Simulation summary

formula	symmetry	functional	net spin moment [μB per atom]
NbVW2S8	Pmm2	r²SCAN+rVV10	0.00
Ca2FeGe2	C2/m	r²SCAN	0.00